DFT results

With DFT-PBEsol, we obtain for the band of the O-H stretch of weakly hydrogen-bonded OH bonded to Si (one mode per cell) at the reacting site after the step O-H* + Si(nPr)Cl3 → O-Si(nPr)Cl2* + HCl on amorphous SiO2 surface with 4.1 OH groups per nm² (supercell cross-section 1.5 nm²) (remark: not checked against measurements; one small patch, and a learned potential made the glass; the product may have lower forms) a surface-normal component of the infrared intensity per cell of 42 km/mol.